Calculated properties

According to r²SCAN, the Σ99 (7 7 10)[1-10] symmetric tilt grain boundary in bcc W has a nearest-neighbour W–W spacing (minimum) of 2.46 Å.